First-principles data

At the DFT-r2SCAN level, the neutral Cu interstitial (Cu_i) in orthorhombic MoMgO4 (#63) (36 atoms per supercell, pure elements as reference) shows a formation energy of 2.2 eV.